## isolated Sn adatom at a close-packed step edge of V(110)
PBEsol results
closest V contact distance at the base of the step: 2.70 Å
Bader atomic charge at the step foot: -0.53 e
magnitude of the Hirshfeld spin moment at the step's foot: 0.00 μB